First-principles data

Within DFT (r2SCAN), LiNpO₄ (Cmmm) is found to have a formation energy from the elements of -2.56 eV/atom.

Be₂VF₆ (P1̄) was studied in r²SCAN+U, where its formation energy from the elements equals -3.29 eV/atom.

Within r²SCAN+rVV10, GST (P3m1) is found to have a formation energy from the elements of -0.08 eV/atom. In experiments on Ge2Sb2Te5 (layered tetradymite-like, P-3m1), the formation enthalpy is -96.16 kJ/mol (298 K, silver-saturated, extrapolated from 455-505 K, EMF of galvanic cells).

Within r²SCAN+rVV10, LiBaAgS₂ (I4̄m2) is found to have a formation energy from the elements of -1.45 eV/atom.

Within DFT (PBE), Cr3Rh3SiP2 (P-62m) is found to have a formation energy from the elements of -0.55 eV/atom.

Within r²SCAN+U, iron(II) titanate (C2) is found to have a formation energy from the elements of -2.55 eV/atom. Experimentally, FeTiO3 (ilmenite, R-3) has a formation enthalpy of -297.9 kcal/mol (298 K).

TaSeS (P6₃mc) was studied in rev-vdW-DF2, where its formation energy from the elements equals -0.97 eV/atom.

Within DFT (r2SCAN), K₃PrS₃ (R3c) is found to have a formation energy from the elements of -1.74 eV/atom.

Within DFT (r2SCAN), CeRu₂B₂ (Fddd) is found to have a formation energy from the elements of -0.60 eV/atom.

TiCo₂Be (Fm3̄m) was studied in DFT (PBE), where its formation energy from the elements equals -0.43 eV/atom.

Within DFT (r2SCAN), MoO3 (P-1) is found to have a formation energy from the elements of -2.03 eV/atom. Measurements on MoO3 (Pnma) find a formation enthalpy of -714 kJ/mol.

Within r²SCAN+U+rVV10, V₂O₃(OH) (Pm) is found to have a formation energy from the elements of -2.21 eV/atom.